Computed values

fluorinated α-Al2O3(0001), with 10.2 F per nm², ligand transfer F* + BCl3 → Cl* + BFCl2, which hands Cl to a top Al atom (originally bonded to 2 O and 2 F), 1.37 nm² cell by HSE06-D3(BJ)//r2SCAN+rVV10 (remark: r2SCAN+rVV10 missed its lab check on barriers; a lower path may exist; the starting site has a lower form) => activation barrier relative to the adsorbed state 0.08 eV, energy of the TS referenced to the separated reactants -0.43 eV, reverse barrier from the adsorbed products 0.32 eV
β-Si₃N₄(0001) with 6.0 × 10¹⁴ NH₂/cm² and 6.0 × 10¹⁴ NH/cm², etch step (*N)SiF3 + CHF3(g) → *N(CHF2) + SiF4(g) (CHF3 breaking the last Si-N back bond; once the site has reacted with 2 HF), 1.50 nm² cell by RPBE//r2SCAN+rVV10 (remark: r2SCAN+rVV10 missed its lab check on barriers) => activation barrier relative to the adsorbed reactants 3.60 eV, ΔE‡ measured from the separated reactants 3.77 eV, reverse barrier from the adsorbed products 3.99 eV, overall activation barrier including desorption (largest uphill energy difference from any state to a later one) 3.77 eV
clean monoclinic HfO₂(1̄11), reaction SiH2(NEt2)2 → SiH2(NEt2)* + NEt2* (dissociative adsorption), 1.31 nm² cell by ωB97M-V//r2SCAN+rVV10 (remark: r2SCAN+rVV10 missed its lab check on barriers; a higher saddle may lie on the way) => activation barrier relative to the adsorbed state 0.16 eV, apparent barrier referenced to separated reactants -1.96 eV, reverse activation energy 0.02 eV, overall reaction barrier, maximum energy rise from any state to a subsequent state 0.16 eV
clean monoclinic ZrO₂(001) surface, etch step CH2F2(g) → CH2F (on 1 O and 1 Zr) + F (on 2 Zr), with the surface's Zr-O parted (CH2F2 breaking its C-F bond), 1.07 nm² cell by rev-vdW-DF2//r2SCAN+rVV10 (remark: not checked against measurements; the surface is metastable, as it has a lower form) => activation barrier relative to the adsorbed state 1.06 eV, energy of the TS referenced to the separated reactants 0.47 eV, reverse activation energy 3.48 eV
Ge(100)-(2×1), with one OH and one H on each dimer, and every OH on the same side of the row, etch step (*Ge)2(*GeH)Ge(OH) + HF(g) + H2O(g) → (*Ge)2GeF(OH) + *GeH2 + H2O(g) (HF breaking the Ge-Ge dimer bond, with H2O as the proton's relay), at the Ge that starts bonded to O at 1.80, Ge at 2.44, Ge at 2.45 and Ge at 2.51 Å, whose 2.51 Å bond breaks, 1.28 nm² cell by r2SCAN+rVV10 (remark: this method missed its lab check on barriers; a higher saddle may lie on the way) => activation barrier relative to the adsorbed reactants 2.10 eV, ΔE‡ measured from the separated reactants 0.48 eV, reverse barrier from the adsorbed products 1.67 eV
Au(111) with a terrace F density of 3.4 per nm², etch step *AuF + *F → AuF2(g) (the Au is an adatom, and takes F from the terrace), 1.16 nm² cell by r2SCAN+rVV10 (remark: not checked against measurements) => energy barrier referenced to an intermediate 0.35 eV, reverse barrier from the adsorbed products 0.93 eV
amorphous SiO₂ with 1.4 free OH per nm², ligand transfer O* + Hacnac → O-H* + acnac* (acnac = 4-iminopent-2-en-2-olate), which hands acnac to a top Si atom (originally bonded to 4 O), 1.45 nm² cell by rev-vdW-DF2//r2SCAN+rVV10 (remark: not checked against measurements; a higher saddle may lie on the way; another Si also takes a fifth neighbour, which the equation doesn't show; one patch of a glass that a learned potential made; the barrier may be largely the molecule's release from another site; the site is in a strained three-membered ring; the surface is metastable, as it has a lower form) => activation barrier relative to the adsorbed state 1.98 eV, energy of the TS referenced to the separated reactants -0.12 eV, reverse activation energy 0.77 eV
amorphous phase of Al₂SiO₅, reaction Al-O + NH3 → Al-NH2 + H-O of one molecule with one Al-O bond, at one 1.7 Å bond picked for a low transition state, with the attacked Al bonded to 4 O, and the leaving O to 2 Al at an angle of 126° to the bond by r2SCAN on r2SCAN+rVV10 geometries (remark: barely checked against measurements; a learned potential made the glass; other bonds change too; probably about 0.2 eV too low, to judge by coupled cluster on molecules; the search is unsure in glasses with a metal; includes the molecule's move from another atom, where it may react more easily; the attacked bond doesn't fully break) => activation barrier ΔE‡ referenced to the molecule's most stable precursor state at the bond 0.75 eV
GaN(0001), 3/4 OH- and 1/4 H₂O-terminated at the surface Ga atoms, reaction O-H* + Ti(NMe2)4 → O-Ti(NMe2)3* + HNMe2 (first ligand exchange), 1.05 nm² cell by rev-vdW-DF2//r2SCAN+rVV10 (remark: r2SCAN+rVV10 missed its lab check on barriers; a higher saddle may lie on the way; other bonds change too; the polar slab has an unscreened field; the saddle covers only a later part of the step; the saddle may be that of another motion) => E_act, measured from the start of the reaction coordinate 0.06 eV, apparent barrier referenced to separated reactants -0.80 eV
Si(110), with one H on each top Si atom, etch step (*Si)(*SiH)2Si(OH) + HF(g) → (*SiH)2SiF(OH) + *SiH (HF breaking the Si-Si back bond), 1.25 nm² cell by rev-vdW-DF2//r2SCAN+rVV10 (remark: r2SCAN+rVV10 missed its lab check on barriers) => activation barrier relative to the adsorbed reactants 1.91 eV, ΔE‡ measured from the separated reactants 1.47 eV, reverse activation energy 2.32 eV
ZnO(101̄0) (wurtzite, P6_3mc, clean surface), etch step F2(g) → 2 F (each on 2 Zn) (F2 breaking its F-F bond), 1.34 nm² cell by r2SCAN+rVV10 (remark: not checked against measurements; no saddle was found) => activation energy barrier with the start of the path taken as zero 0.00 eV
hydroxylated β-Ga2O3(010), with 5.8 terminal OH and 5.8 bridging OH per nm², reaction O-H* + Ga(NMe2)3 → O-Ga(NMe2)2* + HNMe2 (first ligand exchange), 1.37 nm² cell by HSE06-D3(BJ)//r2SCAN+rVV10 (remark: r2SCAN+rVV10 missed its lab check on barriers; a higher saddle may lie on the way; the saddle covers only a later part of the step) => E_act, measured from the start of the reaction coordinate 0.40 eV, apparent barrier referenced to separated reactants -1.52 eV, overall barrier height, largest energy difference between any state and a later, higher one, counting desorption 0.40 eV
hydrogenated amorphous silicon, with 10% H (modelled as H12Si108), reaction Si-H + HBr → Si-Br + H2 of one molecule with one Si-H bond, at one 1.5 Å bond picked as typical, with the attacked Si bonded to H at 1.50, Si at 2.33, Si at 2.35 and Si at 2.48 Å, and the leaving H to 1 Si by r2SCAN on r2SCAN+rVV10 geometries (remark: barely checked against measurements; a learned potential made the glass; probably about 0.2 eV too low, to judge by coupled cluster on molecules) => activation barrier ΔE‡ referenced to the molecule's most stable precursor state at the bond 0.08 eV
3C-SiC(001)-2×1 with H on all other surface sites, reaction SiH2(g) + CH3* → CH2(SiH3)* (insertion in a surface bond) at a surface Si atom, a neighbouring Si bears H, 1.52 nm² cell by ωB97M-V//r2SCAN+rVV10 (remark: not checked against measurements) => activation barrier relative to the adsorbed state 0.88 eV, reverse activation energy 3.14 eV
cubic bixbyite In₂O₃(111) with a hydroxylated surface of 3.4 bridging OH/nm², etch step *In + *OH + HF(g) + HF(g) → *In-F + HF(g) + H2O(g) (HF turning OH into H2O, with a second HF as the proton's relay), 1.78 nm² cell by HSE06-D3(BJ)//r2SCAN+rVV10 (remark: not checked against measurements; a barrierless path may exist; a higher saddle may lie on the way; the saddle covers only a later part of the step; the saddle may be that of another motion) => activation energy barrier with the start of the path taken as zero 0.09 eV, ΔE‡ measured from the separated reactants -2.19 eV
otherwise clean (001) surface of InAs in the β2(2×4) structure, reaction C2H5* + H* → C2H6(g) (recombinative desorption) at a threefold atom at the trench's edge and the dimer atom that it bears (In-C2H5 and As-H), 2.96 nm² cell by r2SCAN+rVV10 (remark: this method missed its lab check on barriers; a higher saddle may lie on the way) => barrier height 1.58 eV, reverse barrier from the adsorbed products 2.19 eV
clean AlN(0001̄) surface with aluminum adatoms in a (2×2) arrangement, reaction SiH2Cl2(g) → SiH2Cl* + Cl* (dissociative adsorption; SiH2Cl goes to the N rest atom and Cl to the Al adatom) at an adatom and the nearest rest atom (bare Al and bare N), 1.00 nm² cell by r2SCAN+rVV10 (remark: this method missed its lab check on barriers; no saddle was found; the barrier from the intact adsorbed state is unknown) => E_act, measured from the start of the reaction coordinate 0.00 eV
H/Si₀.₅Ge₀.₅(100)-(2×1) at a coverage of one H on each dimer atom, etch step (*Ge)(*Si)(*SiH)GeF + HF(g) + H2O(g) → (*Si)(*SiH)GeF2 + *GeH + H2O(g) (HF breaking the Ge-Ge back bond, with H2O as the proton's relay), at the Ge that starts bonded to F at 1.77, Si at 2.40, Si at 2.47 and Ge at 2.44 Å, whose 2.44 Å bond breaks, 1.22 nm² cell by HSE06-D3(BJ)//r2SCAN+rVV10 (remark: r2SCAN+rVV10 missed its lab check on barriers; one random arrangement of the alloy) => activation barrier relative to the adsorbed reactants 1.85 eV, ΔE‡ measured from the separated reactants 0.88 eV, reverse barrier from the adsorbed products 0.90 eV
hydrogen-covered InN(0001), reaction In(CH3)3(g) + H* → In(CH3)2* + CH4(g) (exchange with a surface group; the molecule's C atom bonds to the surface group's H atom, and the rest of the molecule stays on the surface) at a surface In atom, H on three top atoms in four, 1.30 nm² cell by r2SCAN+rVV10 (remark: not checked against measurements; a carrier lies partly on the slab's underside; other bonds change too) => E_act, measured from the start of the reaction coordinate 1.54 eV, apparent barrier referenced to separated reactants -0.05 eV
amorphous HfAl2O5, reaction Hf-O + NH3 → Hf-NH2 + H-O of one molecule with one Hf-O bond, at one 1.95 Å bond picked for a low transition state, with the attacked Hf bonded to 6 O, and the leaving O to 1 Al and 1 Hf at an angle of 161° to the bond by r2SCAN on r2SCAN+rVV10 geometries (remark: barely checked against measurements; a learned potential made the glass; other bonds change too; probably about 0.2 eV too low, to judge by coupled cluster on molecules; the search is unsure in glasses with a metal; next to no barrier is left with zero-point energy; the attacked bond doesn't fully break) => activation barrier ΔE‡ referenced to the molecule's most stable precursor state at the bond 0.04 eV
(110) surface of ZnF₂ with one extra ZnF₂ unit, ligand transfer F* + Hhfac → hfac* + HF, which hands hfac to the added Zn atom (originally bonded to 5 F), 1.65 nm² cell by ωB97M-V//r2SCAN+rVV10 (remark: r2SCAN+rVV10 missed its lab check on barriers) => activation barrier relative to the adsorbed state 0.66 eV, energy of the TS referenced to the separated reactants -0.75 eV, reverse barrier from the adsorbed products 0.49 eV
amorphous InGaZnO₄ with a surface OH density of 6.9 nm⁻², reaction O-SiH(NMe2)2* + H2O → O-SiH(NMe2)(OH)* + HNMe2 (co-reactant's ligand exchange; following O-H* + SiH(NMe2)3 → O-SiH(NMe2)2* + HNMe2; the grafted Si is bonded to one O of the surface), 1.16 nm² cell by HSE06-D3(BJ)//r2SCAN+rVV10 (remark: r2SCAN+rVV10 missed its lab check on barriers; a higher saddle may lie on the way; one patch of a glass that a learned potential made) => forward barrier, largest rise from a minimum to a saddle point 0.78 eV, E(TS) − E(separated reactants) 0.04 eV, reverse-direction barrier height, max rise from a minimum to a saddle 1.49 eV, largest energy rise from any state to any later state along the reaction coordinate, including product desorption 1.08 eV
clean GaSb(110), reaction H2Se(g) → SeH* + H* (dissociative adsorption; SeH goes to the Ga atom and H to the Sb atom) at two bonded surface atoms (bare Ga and bare Sb), 1.58 nm² cell by RPBE//r2SCAN+rVV10 (remark: r2SCAN+rVV10 missed its lab check on barriers) => activation barrier relative to the adsorbed state 0.81 eV, apparent barrier referenced to separated reactants 0.59 eV, reverse activation energy 0.95 eV
amorphous phase of Ta₂O₅, reaction Ta-O + CH3OH → Ta-OCH3 + H-O of one molecule with one Ta-O bond, at the bond with the lowest transition state found by r2SCAN+rVV10 (remark: barely checked against measurements; a learned potential made the glass; probably about 0.2 eV too low, to judge by coupled cluster on molecules; the search is unsure in glasses with a metal; the attacked bond doesn't fully break) => activation barrier ΔE‡ referenced to the molecule's most stable precursor state at the bond 0.38 eV